{"formula": "zircon-type ScVO4", "sg": "I41/amd", "case": "Zr on Sc's site, in the growth that favours it most", "xc": "r2SCAN with HSE06 band edges", "remark": "further charges may be stable", "E_f(q = 0, EF = E_VBM) [eV]": 0.53}
{"formula": "Ba4MgSi2N6", "sg": "Fddd", "case": "Nd on the Ba site (Nd_Ba), site 16g at 0.12 0.12 0.29, in the growth that favours it most", "xc": "r2SCAN with HSE06 band edges", "remark": "further charges may be stable", "E_f(q = +1, EF = E_VBM) [eV]": -1.24, "E_f(q = 0, EF = E_VBM) [eV]": 1.29}
{"formula": "Hf3SnO8", "sg": "P2", "case": "Sb on the Sn site (Sb_Sn), in the growth that favours it most", "xc": "r2SCAN with HSE06 band edges", "E_f(q = 0, EF = E_VBM) [eV]": 1.12}
{"formula": "orthorhombic lanthanum yttriate", "sg": "Pnma", "case": "Cl on the O site (Cl_O), site 8d at 0.19 0.57 0.69, in the growth that favours it most", "xc": "r2SCAN with HSE06 band edges", "E_f(q = +1, EF = E_VBM) [eV]": -2.48, "E_f(q = -1, EF = E_VBM) [eV]": 8.26}
{"formula": "rutile (titania)", "case": "S on the O site (S_O), in the growth that favours it most", "xc": "r2SCAN with HSE06 band edges", "remark": "further charges may be stable", "E_f(q = +4, EF = E_VBM) [eV]": -6.55, "E_f(q = +2, EF = E_VBM) [eV]": -1.29, "E_f(q = +1, EF = E_VBM) [eV]": 0.69, "E_f(q = 0, EF = E_VBM) [eV]": 2.20}
{"formula": "CaZrGeO5", "sg": "P-1", "case": "Sb on Ge's site, in the growth that favours it most", "xc": "r2SCAN with HSE06 band edges", "E_f(q = +1, EF = E_VBM) [eV]": -1.55, "E_f(q = 0, EF = E_VBM) [eV]": 2.15, "E_f(q = -1, EF = E_VBM) [eV]": 5.29}
{"formula": "AgZn2GaSe4", "sg": "I-42m", "case": "Mn on Zn's site, in the growth that favours it most", "xc": "r2SCAN with HSE06 band edges", "remark": "further charges may be stable", "E_f(q = +2, EF = E_VBM) [eV]": 0.65, "E_f(q = +1, EF = E_VBM) [eV]": 0.16, "E_f(q = 0, EF = E_VBM) [eV]": -0.01}
{"formula": "wurtzite-stannite Cu2CdSiSe4", "case": "Mg on the Cu site (Mg_Cu), in the growth that favours it most", "xc": "r2SCAN with HSE06 band edges", "remark": "further charges may be stable", "E_f(q = -1, EF = E_VBM) [eV]": 3.57}
{"formula": "ordered Sr0.75Ca0.25O", "sg": "Cmmm", "case": "interstitial Ca (Ca_i), in the growth that favours it most", "xc": "r2SCAN with HSE06 band edges", "remark": "further charges may be stable", "E_f(q = +1, EF = E_VBM) [eV]": 1.61}
{"formula": "Ba4SrO5", "sg": "I4/m", "case": "V on Sr's site, in the growth that favours it most", "xc": "r2SCAN with HSE06 band edges", "remark": "further charges may be stable", "E_f(q = +3, EF = E_VBM) [eV]": -5.85, "E_f(q = +1, EF = E_VBM) [eV]": -1.26}
{"formula": "Y3InO6", "sg": "R-3", "case": "interstitial O (O_i), in the growth that favours it most", "xc": "r2SCAN with HSE06 band edges", "E_f(q = +2, EF = E_VBM) [eV]": 1.05}
{"formula": "two-layer pseudowollastonite (CaSiO3)", "sg": "C2/c", "case": "interstitial O, in the growth that favours it most", "xc": "r2SCAN with HSE06 band edges", "E_f(q = +2, EF = E_VBM) [eV]": 1.07}
{"formula": "Bi12SnO20", "sg": "I23", "case": "Sn on the Bi site (Sn_Bi), in the growth that favours it most", "xc": "r2SCAN with HSE06 band edges", "E_f(q = +1, EF = E_VBM) [eV]": -0.62}
{"formula": "lithium metagermanate (Li2GeO3)", "sg": "Cmc2_1", "case": "Sb on the Ge site (Sb_Ge), in the growth that favours it most", "xc": "r2SCAN with HSE06 band edges", "remark": "further charges may be stable", "E_f(q = +1, EF = E_VBM) [eV]": -1.67, "E_f(q = 0, EF = E_VBM) [eV]": 2.00, "E_f(q = -1, EF = E_VBM) [eV]": 5.55}
{"formula": "zinc orthoarsenate (Zn3(AsO4)2)", "sg": "P2_1/c", "case": "Co on the Zn site (Co_Zn), site 2a at 0 0 0, in the growth that favours it most", "xc": "r2SCAN with HSE06 band edges", "remark": "further charges may be stable", "E_f(q = 0, EF = E_VBM) [eV]": 0.25}
{"formula": "BaZrO3", "sg": "I4/mcm", "case": "Nb on Zr's site, in the growth that favours it most", "xc": "r2SCAN with HSE06 band edges", "remark": "further charges may be stable", "E_f(q = +1, EF = E_VBM) [eV]": -3.75, "E_f(q = 0, EF = E_VBM) [eV]": 0.09, "E_f(q = -1, EF = E_VBM) [eV]": 4.87, "E_f(q = -2, EF = E_VBM) [eV]": 9.51}
{"formula": "ordered Sr0.5Ca1.5Ge", "sg": "Pmc2_1", "case": "interstitial Sr (Sr_i), in the growth that favours it most", "xc": "r2SCAN with HSE06 band edges", "remark": "further charges may be stable", "E_f(q = +2, EF = E_VBM) [eV]": 1.33, "E_f(q = +1, EF = E_VBM) [eV]": 2.12, "E_f(q = 0, EF = E_VBM) [eV]": 2.93}
{"formula": "ordered Mg0.5Cd0.5O", "sg": "Cm", "case": "Pr on the Cd site (Pr_Cd), site 2a at 0.51 0 0.51, in the growth that favours it most", "xc": "r2SCAN with HSE06 band edges", "remark": "further charges may be stable", "E_f(q = 0, EF = E_VBM) [eV]": 0.72}
{"formula": "MgZn2O3", "sg": "Imm2", "case": "interstitial Zn (Zn_i), in the growth that favours it most", "xc": "r2SCAN with HSE06 band edges", "remark": "further charges may be stable", "E_f(q = +1, EF = E_VBM) [eV]": 1.13}
{"formula": "Ca2TiSnSi2O10", "sg": "P-1", "case": "Al on the Ti site (Al_Ti), in the growth that favours it most", "xc": "r2SCAN with HSE06 band edges", "E_f(q = 0, EF = E_VBM) [eV]": 1.37}
{"formula": "triclinic CaGe2O5", "case": "interstitial Ge (Ge_i), in the growth that favours it most", "xc": "r2SCAN with HSE06 band edges", "remark": "further charges may be stable", "E_f(q = +2, EF = E_VBM) [eV]": -1.36}
{"formula": "CuAu-ordered copper aluminum sulfide", "case": "Gd on the Cu site (Gd_Cu), in the growth that favours it most", "xc": "r2SCAN with HSE06 band edges", "E_f(q = +2, EF = E_VBM) [eV]": 0.77}
{"formula": "Ca2BiVO6", "sg": "Cmc2_1", "case": "Ca on the Bi site (Ca_Bi), in the growth that favours it most", "xc": "r2SCAN with HSE06 band edges", "E_f(q = 0, EF = E_VBM) [eV]": 0.85}
{"formula": "1:2 ordered perovskite barium magnesium niobium oxide", "case": "Tb on the Ba site (Tb_Ba), site 1a at 0 0 0, in the growth that favours it most", "xc": "r2SCAN with HSE06 band edges", "remark": "further charges may be stable", "E_f(q = 0, EF = E_VBM) [eV]": 1.55}